DFT results

HSE06+D3 run on CsGe₂Br₅ in Cm, monoclinic finished: net magnetization = 0.0 μ_B/atom
r2SCAN+rVV10 run on KTlCl₄ in I4₁/a, tetragonal finished: net magnetization = 0.0 μ_B/atom
r2SCAN meta-GGA run on Lu3NiZn3Ge2 in P-62m finished: net magnetization = 0.0 μ_B/atom
r2SCAN meta-GGA run on lithium thulium oxide in P2₁/c, monoclinic (remark: 4f moments left out) finished: net magnetization = 0.0 μ_B/atom
DFT (PBE) run on LuOs3B2 in P6/mmm finished: net magnetization = 0.0 μ_B/atom
DFT (PBEsol) run on PdIn₂Te₃ in P3̄m1, trigonal finished: net magnetization = 0.0 μ_B/atom
r2SCAN+D4 run on silver tricyanomethanide in P1̄, triclinic finished: net magnetization = 0.0 μ_B/atom
r2SCAN+rVV10 run on BaTa₂S₄ in P222₁, orthorhombic finished: net magnetization = 0.0 μ_B/atom
optB88-vdW run on Tl2BaSe2 in R-3m finished: net magnetization = 0.0 μ_B/atom
HSE06 hybrid DFT run on strontium hydride in Fm3̄m, cubic finished: net magnetization = 0.0 μ_B/atom
r2SCAN meta-GGA run on Ga₃AsP₂ in Imm2, orthorhombic finished: net magnetization = 0.0 μ_B/atom
r2SCAN meta-GGA run on ZrBeAs in P4/nmm finished: net magnetization = 0.0 μ_B/atom
r2SCAN meta-GGA run on Ge₂SiSe₄ in Pc, monoclinic finished: net magnetization = 0.0 μ_B/atom
r2SCAN+rVV10 run on BaBiI in I4/mmm, tetragonal finished: net magnetization = 0.0 μ_B/atom
r2SCAN meta-GGA run on LiPdH in Pmm2, orthorhombic finished: net magnetization = 0.0 μ_B/atom
DFT (PBEsol) run on Sr₂Mg₃PtZn₄ in P4mm, tetragonal finished: net magnetization = 0.0 μ_B/atom
r2SCAN meta-GGA run on Be₂ZnP₂ in R3m, rhombohedral finished: net magnetization = 0.0 μ_B/atom
r2SCAN meta-GGA run on LaIrAsO in P4/nmm finished: net magnetization = 0.0 μ_B/atom
r2SCAN meta-GGA run on LiSr₂Fe₂N₃ in C2/c, monoclinic finished: net magnetization = 0.0 μ_B/atom
r2SCAN+rVV10 run on KCuZnTe₂ in I4̄m2, tetragonal finished: net magnetization = 0.0 μ_B/atom
vdW-DF-cx run on BaHgSe₂ in Cmc2₁, orthorhombic finished: net magnetization = 0.0 μ_B/atom
r2SCAN meta-GGA run on TiO in Pm-3m finished: net magnetization = 0.2 μ_B/atom
r2SCAN meta-GGA run on LiIr₂Sn in Fm3̄m, cubic finished: net magnetization = 0.0 μ_B/atom
r2SCAN meta-GGA run on ScSiB in P6̄m2, hexagonal finished: net magnetization = 0.0 μ_B/atom
r2SCAN+rVV10 run on KYO₂ in P6₃/mmc, hexagonal finished: net magnetization = 0.0 μ_B/atom
r2SCAN meta-GGA run on KSc2F7 in Cmmm finished: net magnetization = 0.0 μ_B/atom
r2SCAN+rVV10 run on TiTa₆W in P4/mmm, tetragonal finished: net magnetization = 0.0 μ_B/atom
r2SCAN+rVV10 run on HfI2 in P21/m finished: net magnetization = 0.0 μ_B/atom
r2SCAN+rVV10 run on LiSb2Te in P4/mmm finished: net magnetization = 0.0 μ_B/atom
DFT (PBEsol) run on inverse perovskite Sc₃AlN finished: net magnetization = 0.0 μ_B/atom
r2SCAN+D4 run on beta-hafnium nitride iodide finished: net magnetization = 0.0 μ_B/atom
r2SCAN meta-GGA run on potassium azide in C2/m, monoclinic finished: net magnetization = 0.0 μ_B/atom